First-principles data

Task: estimate the r2SCAN+U, scaled to measurement result for CdClF (No. 166).
Answer: photoluminescence (PL) emission energy of divalent manganese from r2SCAN with a Hubbard U correction 2.12 eV